Relaxed structures from a DFT study of atomic O adsorbed on Ru(10-15) precovered with 2.4 Me-amd per nm²

They can include metastable forms and reference structures, such as a clean host or a free molecule. Learned potentials proposed many of the starting structures, and made any amorphous part.

A slab (C16H36N8ORu100), relaxed in rev-vdW-DF2 with the first 50 atoms held:
161
Lattice="14.2115 0 0 -6.4626 11.9131 0 0 0 25" pbc="T T F"
Ru 7.378 0.919 6
Ru 6.086 3.301 6
Ru 4.793 5.684 6
Ru 3.501 8.067 6
Ru 2.208 10.449 6
Ru 0.273 0.148 6.134
Ru -1.02 2.53 6.134
Ru -2.312 4.913 6.134
Ru -3.605 7.296 6.134
Ru -4.897 9.678 6.134
Ru 4.793 1.058 6.803
Ru 3.501 3.441 6.803
Ru 2.208 5.824 6.803
Ru 0.916 8.206 6.803
Ru -0.377 10.589 6.803
Ru 11.899 0.287 6.937
Ru 10.607 2.67 6.937
Ru 9.314 5.053 6.937
Ru 8.022 7.435 6.937
Ru 6.729 9.818 6.937
Ru 2.208 1.198 7.607
Ru 0.916 3.581 7.607
Ru -0.377 5.963 7.607
Ru -1.669 8.346 7.607
Ru -2.962 10.729 7.607
Ru 9.314 0.427 7.741
Ru 8.022 2.81 7.741
Ru 6.729 5.192 7.741
Ru 5.437 7.575 7.741
Ru 4.144 9.957 7.741
Ru -0.377 1.338 8.411
Ru -1.669 3.72 8.411
Ru -2.962 6.103 8.411
Ru -4.254 8.485 8.411
Ru -5.547 10.868 8.411
Ru 6.729 0.567 8.544
Ru 5.437 2.949 8.544
Ru 4.144 5.332 8.544
Ru 2.852 7.714 8.544
Ru 1.559 10.097 8.544
Ru 11.25 1.477 9.214
Ru 9.957 3.86 9.214
Ru 8.665 6.242 9.214
Ru 7.372 8.625 9.214
Ru 6.08 11.008 9.214
Ru 4.144 0.706 9.348
Ru 2.852 3.089 9.348
Ru 1.559 5.471 9.348
Ru 0.267 7.854 9.348
Ru -1.026 10.237 9.348
Ru 8.673 1.625 10.012
Ru 7.378 4.004 10.015
Ru 6.086 6.393 10.018
Ru 4.794 8.766 10.038
Ru 3.503 11.152 10.021
Ru 1.569 0.848 10.116
Ru 0.279 3.233 10.114
Ru -1.014 5.622 10.122
Ru -2.31 7.992 10.115
Ru -3.61 10.379 10.115
Ru 6.067 1.765 10.801
Ru 4.796 4.134 10.76
Ru 3.476 6.521 10.798
Ru 2.219 8.915 10.774
Ru 0.906 11.27 10.802
Ru 13.185 0.981 10.946
Ru 11.889 3.363 10.927
Ru 10.592 5.762 10.94
Ru 9.299 8.133 10.94
Ru 8.006 10.531 10.953
Ru 0.901 6.648 11.642
Ru -0.409 9.04 11.649
Ru -1.703 11.41 11.591
Ru 10.582 1.122 11.729
Ru 3.489 1.899 11.663
Ru 9.287 3.498 11.733
Ru 2.184 4.267 11.651
Ru 8.001 5.889 11.72
Ru 6.729 8.28 11.71
Ru 5.42 10.665 11.709
Ru 0.879 2.015 12.338
Ru -0.418 4.409 12.324
Ru -1.717 6.784 12.341
Ru -2.982 9.173 12.32
Ru -4.28 11.557 12.332
Ru 8.033 1.272 12.441
Ru 6.666 3.613 12.488
Ru 5.385 5.963 12.455
Ru 4.087 8.347 12.54
Ru 2.796 10.796 12.479
Ru 12.643 2.239 13.107
Ru 11.284 4.585 13.076
Ru 9.988 6.992 13.137
Ru 8.794 9.365 13.146
Ru 7.372 11.773 13.153
Ru 5.468 1.477 13.287
Ru 4.183 3.763 13.29
Ru 2.883 6.166 13.327
Ru 1.55 8.629 13.255
Ru 0.342 10.917 13.283
H 6.016 6.792 14.322
O 5.955 0.142 14.546
N 4.064 7.58 14.662
H 6.599 9.526 14.751
H 8.862 4.917 14.915
H 0.42 6.708 14.92
N 6.303 11.588 14.919
N 12.061 1.882 15.014
N 1.956 5.285 15.018
H -0.162 5.052 15.117
N 9.309 6.95 15.077
N 3.602 3.658 15.236
H 11.591 3.916 15.219
C 5.305 6.966 15.166
N 9.145 9.256 15.183
N 2.121 8.695 15.255
H -4.919 11.34 15.305
C 0.636 5.759 15.424
H 4.998 9.975 15.36
C 6.07 10.228 15.403
C 12.045 0.638 15.511
H 10.222 2.811 15.578
C 2.414 4.185 15.608
C 3.229 8.086 15.63
C 11.313 2.939 15.68
C 9.004 5.666 15.707
H 5.123 6.004 15.671
H 0.416 9.806 15.733
H 5.859 7.64 15.844
C 9.23 8.076 15.806
H 5.326 2.682 15.897
H 3.87 1.674 16.007
C -4.804 10.468 15.96
C 4.254 2.703 16.134
H 0.574 3.272 16.191
H 8.068 5.712 16.293
C 1.226 9.279 16.253
H 3.787 11.684 16.276
H 9.818 5.32 16.37
H 6.441 10.088 16.437
H -3.772 10.471 16.356
H 0.568 5.913 16.518
C 1.561 3.48 16.638
C 11.143 0.29 16.669
H 11.577 3.037 16.75
H -5.505 10.586 16.806
H 1.995 2.525 16.946
H 0.766 8.504 16.892
H 1.744 10.011 16.895
C 3.573 7.88 17.081
H 10.798 1.175 17.21
H 4.145 2.998 17.193
H 3.773 6.813 17.264
C 9.273 8.033 17.314
H 4.484 8.433 17.36
H 5.169 11.527 17.383
H 1.393 4.097 17.535
H 9.338 7.011 17.697
H 2.764 8.198 17.743
H -4.06 8.589 17.676
H 8.386 8.517 17.753

A slab (C16H36N8ORu100), relaxed in rev-vdW-DF2 with the first 50 atoms held:
161
Lattice="14.2115 0 0 -6.4626 11.9131 0 0 0 25" pbc="T T F"
Ru 7.378 0.919 6
Ru 6.086 3.301 6
Ru 4.793 5.684 6
Ru 3.501 8.067 6
Ru 2.208 10.449 6
Ru 0.273 0.148 6.134
Ru -1.02 2.53 6.134
Ru -2.312 4.913 6.134
Ru -3.605 7.296 6.134
Ru -4.897 9.678 6.134
Ru 4.793 1.058 6.803
Ru 3.501 3.441 6.803
Ru 2.208 5.824 6.803
Ru 0.916 8.206 6.803
Ru -0.377 10.589 6.803
Ru 11.899 0.287 6.937
Ru 10.607 2.67 6.937
Ru 9.314 5.053 6.937
Ru 8.022 7.435 6.937
Ru 6.729 9.818 6.937
Ru 2.208 1.198 7.607
Ru 0.916 3.581 7.607
Ru -0.377 5.963 7.607
Ru -1.669 8.346 7.607
Ru -2.962 10.729 7.607
Ru 9.314 0.427 7.741
Ru 8.022 2.81 7.741
Ru 6.729 5.192 7.741
Ru 5.437 7.575 7.741
Ru 4.144 9.957 7.741
Ru -0.377 1.338 8.411
Ru -1.669 3.72 8.411
Ru -2.962 6.103 8.411
Ru -4.254 8.485 8.411
Ru -5.547 10.868 8.411
Ru 6.729 0.567 8.544
Ru 5.437 2.949 8.544
Ru 4.144 5.332 8.544
Ru 2.852 7.714 8.544
Ru 1.559 10.097 8.544
Ru 11.25 1.477 9.214
Ru 9.957 3.86 9.214
Ru 8.665 6.242 9.214
Ru 7.372 8.625 9.214
Ru 6.08 11.008 9.214
Ru 4.144 0.706 9.348
Ru 2.852 3.089 9.348
Ru 1.559 5.471 9.348
Ru 0.267 7.854 9.348
Ru -1.026 10.237 9.348
Ru 8.673 1.625 10.012
Ru 7.378 4.004 10.015
Ru 6.086 6.393 10.018
Ru 4.794 8.766 10.038
Ru 3.503 11.152 10.021
Ru 1.569 0.848 10.116
Ru 0.279 3.233 10.114
Ru -1.014 5.622 10.122
Ru -2.31 7.992 10.115
Ru -3.61 10.379 10.115
Ru 6.067 1.765 10.801
Ru 4.796 4.134 10.76
Ru 3.476 6.521 10.798
Ru 2.219 8.915 10.774
Ru 0.906 11.27 10.802
Ru 13.185 0.981 10.945
Ru 11.889 3.362 10.927
Ru 10.592 5.762 10.939
Ru 9.299 8.133 10.94
Ru 8.006 10.531 10.953
Ru 0.901 6.647 11.642
Ru -0.409 9.041 11.649
Ru -1.703 11.41 11.591
Ru 10.582 1.121 11.729
Ru 3.489 1.899 11.663
Ru 9.287 3.499 11.733
Ru 2.184 4.267 11.651
Ru 8.001 5.889 11.72
Ru 6.729 8.28 11.71
Ru 5.42 10.665 11.709
Ru 0.878 2.015 12.338
Ru -0.418 4.409 12.324
Ru -1.717 6.784 12.341
Ru -2.982 9.173 12.32
Ru -4.28 11.557 12.331
Ru 8.033 1.272 12.441
Ru 6.666 3.613 12.489
Ru 5.385 5.963 12.455
Ru 4.087 8.347 12.541
Ru 2.796 10.796 12.479
Ru 12.642 2.238 13.106
Ru 11.284 4.586 13.076
Ru 9.988 6.992 13.137
Ru 8.794 9.366 13.145
Ru 7.372 11.773 13.153
Ru 5.468 1.476 13.288
Ru 4.183 3.763 13.289
Ru 2.883 6.166 13.327
Ru 1.55 8.628 13.254
Ru 0.342 10.917 13.284
H 6.005 6.766 14.325
O 5.957 0.141 14.547
N 4.061 7.579 14.664
H 6.612 9.526 14.754
H 8.864 4.924 14.923
H 0.418 6.708 14.92
N 6.301 11.586 14.917
N 12.049 1.878 15.009
N 1.951 5.282 15.016
H -0.167 5.052 15.108
N 9.318 6.956 15.079
N 3.593 3.65 15.233
H 11.574 3.91 15.215
C 5.3 6.963 15.169
N 9.155 9.262 15.182
N 2.113 8.686 15.255
H -4.909 11.347 15.298
C 0.631 5.756 15.42
H 5.005 9.965 15.355
C 6.075 10.226 15.402
C 12.032 0.632 15.502
H 10.202 2.802 15.552
C 2.404 4.178 15.602
C 3.227 8.09 15.631
C 11.291 2.931 15.668
C 9.013 5.674 15.713
H 5.112 6.012 15.693
H 0.355 9.712 15.726
H 5.867 7.643 15.829
C 9.244 8.084 15.806
H 5.311 2.666 15.898
H 3.853 1.661 15.993
C -4.792 10.476 15.955
C 4.237 2.688 16.129
H 0.56 3.266 16.171
C 1.207 9.26 16.248
H 3.766 11.671 16.238
H 8.08 5.723 16.305
H -3.758 10.48 16.349
H 9.829 5.327 16.372
H 6.443 10.091 16.439
H 0.56 5.906 16.515
C 11.114 0.278 16.647
C 1.545 3.468 16.623
H 11.542 3.025 16.742
H 1.694 10.053 16.841
H -5.491 10.597 16.802
H 1.975 2.51 16.927
H 0.81 8.491 16.934
C 3.58 7.901 17.082
H 10.759 1.161 17.185
H 4.123 2.977 17.189
H 3.703 6.826 17.293
C 9.301 8.044 17.314
H 4.534 8.389 17.331
H 5.132 11.515 17.366
H 1.375 4.08 17.523
H 9.363 7.022 17.699
H 2.809 8.298 17.748
H -4.025 8.596 17.667
H 8.421 8.534 17.761

A slab (C16H36N8ORu100), relaxed in rev-vdW-DF2 with the first 50 atoms held:
161
Lattice="14.2115 0 0 -6.4626 11.9131 0 0 0 25" pbc="T T F"
Ru 7.378 0.919 6
Ru 6.086 3.301 6
Ru 4.793 5.684 6
Ru 3.501 8.067 6
Ru 2.208 10.449 6
Ru 0.273 0.148 6.134
Ru -1.02 2.53 6.134
Ru -2.312 4.913 6.134
Ru -3.605 7.296 6.134
Ru -4.897 9.678 6.134
Ru 4.793 1.058 6.803
Ru 3.501 3.441 6.803
Ru 2.208 5.824 6.803
Ru 0.916 8.206 6.803
Ru -0.377 10.589 6.803
Ru 11.899 0.287 6.937
Ru 10.607 2.67 6.937
Ru 9.314 5.053 6.937
Ru 8.022 7.435 6.937
Ru 6.729 9.818 6.937
Ru 2.208 1.198 7.607
Ru 0.916 3.581 7.607
Ru -0.377 5.963 7.607
Ru -1.669 8.346 7.607
Ru -2.962 10.729 7.607
Ru 9.314 0.427 7.741
Ru 8.022 2.81 7.741
Ru 6.729 5.192 7.741
Ru 5.437 7.575 7.741
Ru 4.144 9.957 7.741
Ru -0.377 1.338 8.411
Ru -1.669 3.72 8.411
Ru -2.962 6.103 8.411
Ru -4.254 8.485 8.411
Ru -5.547 10.868 8.411
Ru 6.729 0.567 8.544
Ru 5.437 2.949 8.544
Ru 4.144 5.332 8.544
Ru 2.852 7.714 8.544
Ru 1.559 10.097 8.544
Ru 11.25 1.477 9.214
Ru 9.957 3.86 9.214
Ru 8.665 6.242 9.214
Ru 7.372 8.625 9.214
Ru 6.08 11.008 9.214
Ru 4.144 0.706 9.348
Ru 2.852 3.089 9.348
Ru 1.559 5.471 9.348
Ru 0.267 7.854 9.348
Ru -1.026 10.237 9.348
Ru 8.673 1.625 10.012
Ru 7.378 4.004 10.015
Ru 6.086 6.393 10.018
Ru 4.794 8.766 10.038
Ru 3.503 11.152 10.021
Ru 1.569 0.848 10.116
Ru 0.279 3.233 10.114
Ru -1.014 5.622 10.122
Ru -2.31 7.992 10.115
Ru -3.61 10.379 10.115
Ru 6.067 1.765 10.801
Ru 4.796 4.134 10.761
Ru 3.476 6.521 10.798
Ru 2.219 8.915 10.774
Ru 0.906 11.27 10.802
Ru 13.185 0.981 10.946
Ru 11.889 3.363 10.927
Ru 10.592 5.762 10.94
Ru 9.299 8.133 10.94
Ru 8.006 10.531 10.953
Ru 0.9 6.648 11.642
Ru -0.409 9.04 11.649
Ru -1.703 11.41 11.591
Ru 10.582 1.122 11.729
Ru 3.489 1.899 11.663
Ru 9.287 3.498 11.733
Ru 2.184 4.267 11.651
Ru 8.001 5.889 11.72
Ru 6.729 8.28 11.709
Ru 5.419 10.665 11.709
Ru 0.878 2.015 12.338
Ru -0.418 4.409 12.324
Ru -1.717 6.784 12.341
Ru -2.982 9.173 12.32
Ru -4.28 11.557 12.332
Ru 8.033 1.272 12.441
Ru 6.666 3.614 12.489
Ru 5.385 5.963 12.455
Ru 4.087 8.347 12.54
Ru 2.796 10.796 12.479
Ru 12.642 2.238 13.106
Ru 11.284 4.585 13.076
Ru 9.988 6.992 13.137
Ru 8.794 9.365 13.146
Ru 7.371 11.772 13.153
Ru 5.467 1.477 13.287
Ru 4.183 3.763 13.29
Ru 2.883 6.166 13.326
Ru 1.551 8.629 13.255
Ru 0.341 10.917 13.283
H 6.019 6.799 14.321
O 5.955 0.141 14.546
N 4.065 7.58 14.662
H 6.601 9.526 14.753
H 8.864 4.918 14.917
H 0.423 6.719 14.921
N 6.303 11.587 14.92
N 12.06 1.882 15.014
N 1.949 5.285 15.015
H -0.172 5.066 15.105
N 9.312 6.951 15.077
N 3.585 3.647 15.232
H 11.588 3.915 15.218
C 5.305 6.966 15.164
N 9.147 9.257 15.184
N 2.123 8.698 15.255
H -4.922 11.341 15.305
C 0.631 5.765 15.419
H 4.999 9.973 15.36
C 6.071 10.228 15.404
C 12.043 0.638 15.511
H 10.219 2.81 15.573
C 2.397 4.178 15.599
C 3.228 8.084 15.629
C 11.31 2.938 15.678
C 9.007 5.667 15.708
H 5.125 6 15.663
H 0.436 9.835 15.737
H 5.857 7.637 15.848
C 9.234 8.077 15.806
H 5.297 2.655 15.899
H 3.835 1.655 15.985
C -4.802 10.469 15.96
C 4.223 2.68 16.126
H 0.547 3.275 16.163
H 8.072 5.713 16.297
C 1.231 9.284 16.255
H 3.785 11.682 16.273
H 9.822 5.321 16.37
H 6.442 10.088 16.439
H -3.769 10.474 16.353
H 0.561 5.913 16.514
C 1.533 3.469 16.617
C 11.14 0.289 16.667
H 11.572 3.036 16.748
H -5.501 10.586 16.808
H 1.957 2.507 16.916
H 0.75 8.508 16.877
H 1.758 9.995 16.914
C 3.568 7.868 17.08
H 10.793 1.174 17.207
H 4.106 2.965 17.187
H 3.784 6.803 17.254
C 9.282 8.034 17.314
H 4.469 8.433 17.371
H 5.166 11.527 17.383
H 1.366 4.078 17.52
H 9.349 7.013 17.697
H 2.75 8.167 17.741
H -4.051 8.592 17.674
H 8.395 8.516 17.756

A slab (C16H36N8ORu100), relaxed in rev-vdW-DF2 with the first 50 atoms held:
161
Lattice="14.2115 0 0 -6.4626 11.9131 0 0 0 25" pbc="T T F"
Ru 7.378 0.919 6
Ru 6.086 3.301 6
Ru 4.793 5.684 6
Ru 3.501 8.067 6
Ru 2.208 10.449 6
Ru 0.273 0.148 6.134
Ru -1.02 2.53 6.134
Ru -2.312 4.913 6.134
Ru -3.605 7.296 6.134
Ru -4.897 9.678 6.134
Ru 4.793 1.058 6.803
Ru 3.501 3.441 6.803
Ru 2.208 5.824 6.803
Ru 0.916 8.206 6.803
Ru -0.377 10.589 6.803
Ru 11.899 0.287 6.937
Ru 10.607 2.67 6.937
Ru 9.314 5.053 6.937
Ru 8.022 7.435 6.937
Ru 6.729 9.818 6.937
Ru 2.208 1.198 7.607
Ru 0.916 3.581 7.607
Ru -0.377 5.963 7.607
Ru -1.669 8.346 7.607
Ru -2.962 10.729 7.607
Ru 9.314 0.427 7.741
Ru 8.022 2.81 7.741
Ru 6.729 5.192 7.741
Ru 5.437 7.575 7.741
Ru 4.144 9.957 7.741
Ru -0.377 1.338 8.411
Ru -1.669 3.72 8.411
Ru -2.962 6.103 8.411
Ru -4.254 8.485 8.411
Ru -5.547 10.868 8.411
Ru 6.729 0.567 8.544
Ru 5.437 2.949 8.544
Ru 4.144 5.332 8.544
Ru 2.852 7.714 8.544
Ru 1.559 10.097 8.544
Ru 11.25 1.477 9.214
Ru 9.957 3.86 9.214
Ru 8.665 6.242 9.214
Ru 7.372 8.625 9.214
Ru 6.08 11.008 9.214
Ru 4.144 0.706 9.348
Ru 2.852 3.089 9.348
Ru 1.559 5.471 9.348
Ru 0.267 7.854 9.348
Ru -1.026 10.237 9.348
Ru 8.669 1.626 10.007
Ru 7.384 4.005 10.032
Ru 6.094 6.381 10.019
Ru 4.793 8.772 10.014
Ru 3.497 11.14 10.029
Ru 1.568 0.842 10.11
Ru 0.279 3.224 10.114
Ru -1.013 5.614 10.114
Ru -2.324 7.993 10.104
Ru -3.607 10.373 10.116
Ru 6.086 1.78 10.807
Ru 4.806 4.151 10.781
Ru 3.497 6.513 10.813
Ru 2.191 8.905 10.806
Ru 0.919 11.279 10.762
Ru 13.188 0.984 10.941
Ru 11.887 3.366 10.925
Ru 10.599 5.752 10.939
Ru 9.304 8.143 10.944
Ru 8.002 10.52 10.943
Ru 3.477 1.893 11.642
Ru 2.178 4.275 11.646
Ru 0.897 6.647 11.597
Ru -0.401 8.99 11.627
Ru -1.732 11.428 11.612
Ru 10.613 1.13 11.684
Ru 9.312 3.506 11.722
Ru 8.033 5.892 11.724
Ru 6.695 8.269 11.716
Ru 5.424 10.647 11.728
Ru 0.894 2.013 12.335
Ru -0.397 4.401 12.315
Ru -1.679 6.789 12.307
Ru -2.986 9.197 12.321
Ru -4.295 11.53 12.338
Ru 4.144 8.436 12.448
Ru 8.01 1.218 12.47
Ru 5.373 6.046 12.479
Ru 6.682 3.644 12.567
Ru 2.777 10.832 12.565
Ru 12.609 2.22 13.079
Ru 11.324 4.611 13.115
Ru 10.075 6.974 13.146
Ru 8.654 9.354 13.127
Ru 4.132 3.801 13.233
Ru 0.217 10.829 13.213
Ru 7.478 11.746 13.15
Ru 5.476 1.345 13.262
Ru 2.93 6.145 13.292
Ru 1.569 8.593 13.297
N 8.753 0.301 14.244
H 8.991 3.589 14.401
H 10.559 1.331 14.474
O 2.061 7.266 14.56
N 6.948 3.942 14.658
H 7.774 6.998 14.666
N 6.383 0.288 14.851
N 7.619 9.073 14.892
C 1.195 11.589 14.932
C 9.835 0.786 15.106
N -3.552 7.017 15.149
H -3.644 9.112 15.105
N 7.218 11.345 15.138
H 12.114 2.856 15.211
N 4.697 3.881 15.178
C 8.315 4.01 15.156
N 11.385 4.813 15.162
H 8.64 5.052 15.326
H 6.21 7.527 15.312
C 7.3 7.718 15.344
H 4.422 0.415 15.589
H -0.274 1.446 15.6
H 2.694 3.523 15.626
C 5.969 4.024 15.562
C 7.123 10.092 15.606
H 3.908 11.866 15.593
C -3.071 5.957 15.812
C -3.501 8.309 15.842
C 5.394 0.005 15.904
H 9.446 1.472 15.882
C 11.912 3.687 15.916
H 2.439 10.154 15.919
C 13.521 0.545 16.072
H 8.448 3.436 16.091
C 3.604 3.863 16.142
C 1.536 10.742 16.136
H -1.206 10.839 16.083
H 12.464 0.745 16.322
H -2.525 8.469 16.333
H -1.343 3.92 16.419
H 7.669 7.529 16.37
H 0.736 10.031 16.375
H 3.392 4.869 16.55
H -4.302 8.414 16.597
H 11.193 3.296 16.661
H 5.6 9.099 16.74
H 5.699 0.493 16.847
C 6.425 9.808 16.914
H -0.135 0.37 17.01
H 3.797 3.165 16.976
C 6.288 4.288 17.016
H 1.728 11.363 17.032
H 7.11 5.009 17.109
C -2.769 6.054 17.29
H 6.004 10.713 17.361
H 6.601 3.365 17.534
H 5.418 4.692 17.544
H -1.707 6.31 17.452
H 7.103 9.34 17.646
H 11.255 5.1 17.796
H -3.377 6.824 17.778
